Computed values

MgO (magnesium monoxide) (Fm-3m, cubic), (110) facet, relaxed 1×1 slab, Mg–O-terminated on both sides, thickness 16.3 Å, interlayer spacing 1.48 Å at the cleavage plane
functional: DFT (r2SCAN)
remark: may be a surface state
depth of the highest filled level below the vacuum level: 4.83 eV

GaAs (gallium monoarsenide) (F-43m, cubic), (110) cleavage through a layer of interstitial H, hydrogen at 8.8 atoms/nm² or 2 per planar primitive cell, neutral supercell, cleavage through a 2.00 Å gap between atomic planes exposing Ga and As on both sides, H on the relaxed post-cleave surface
functional: DFT (r2SCAN)
remark: may be a surface state
depth of the highest filled level below the vacuum level (of the face with H): 4.95 eV

NaCl (common salt) (Fm-3m, cubic), (100) facet, relaxed 1×1 slab, Na–Cl-terminated on both sides, thickness 16.8 Å, interlayer spacing 2.80 Å at the cleavage plane
functional: DFT (r2SCAN)
remark: may be a surface state
depth of the highest filled level below the vacuum level: 6.97 eV

Si (Fd-3m), cleavage through a sheet of S on Si sites in the (111) plane, 1.95 S per nm² or 1 per 4 primitive cells of the plane, neutral cell, cut between atomic planes 2.36 Å apart, with S on the relaxed surface after cleaving
functional: DFT (r2SCAN)
remark: may depend on the slab's thickness; may be a surface state
depth of the highest filled level below the vacuum level (of the face with S): 5.43 eV

ZnSe (zinc monoselenide) (F-43m, cubic), (110) facet, relaxed 1×1 slab, Zn–Se-terminated on both sides, thickness 18.0 Å, interlayer spacing 2.00 Å at the cleavage plane
functional: DFT (r2SCAN)
remark: may be a surface state
depth of the highest filled level below the vacuum level: 5.96 eV

SiO2 (silicon(IV) oxide) (P3121, trigonal), (0001) facet, α-quartz structure, 16.2 Å slab, cut between atomic planes 0.54 Å apart, with O outermost on both sides, reconstructed in a cell of 4.91 × 8.51 Å
functional: DFT (r2SCAN)
remark: may depend on the slab's thickness; the slab may have begun to change phase, so it may depend on the thickness; may be a surface state
depth of the highest filled level below the vacuum level: 8.84 eV